Simulation summary

Within PBE0-D3(BJ), gaseous [Ti(OiPr)4]2 is found to have a shortest Ti-O bond length (center to ligand) of 1.802 angstrom, an upper end of the range of central Ti to ligand O distances of 2.181 angstrom, an IAO net atomic charge on the central titanium atom of 1.51 e, a q_Bader(Ti), central atom of 2.35 e and a d(M···M), M = central atom of 3.297 angstrom.